[rVV10] C₇H₆BrN₃O₄S₂ [P1] (remark: doubtful: the cell isn't fully relaxed): compression modulus = 21 GPa
[DFT-PBEsol] GaB₂ [P6/mmm]: compression modulus = 164 GPa
[hybrid DFT (HSE06)] La₂Pd₄Ga₃Si [P4̄m2]: compression modulus = 109 GPa
[SevenNet-0 (machine-learned potential)] yttrium gallium garnet (Y₃Ga₅O₁₂) [Ia3̄d]: compression modulus = 152 GPa [experimental value: bulk modulus = 175 GPa (garnet, single crystal, from measured elastic constants, Brillouin scattering)]